Computed values

Formula  Symmetry  Method  ρ(300 K) [uOhm cm]
Th5Sn3B  P63/mcm  DFT-PBEsol  92.7
Hf3NiGe3  C2/m  DFT-r2SCAN  76.2
ZrBeB  P6₃/mmc, hexagonal  DFT-r2SCAN  14.1
LuGa₂Al  Cmcm, orthorhombic  DFT-r2SCAN  18.2
HfTiSi  P6̄2m, hexagonal  DFT-r2SCAN  27.6
Ni₆Si₂B  P6̄2m, hexagonal  DFT-PBEsol  23.2
WC-type MoP  -  DFT-PBEsol  10.1
DyNiSi  Pnma, orthorhombic  DFT-r2SCAN  49.5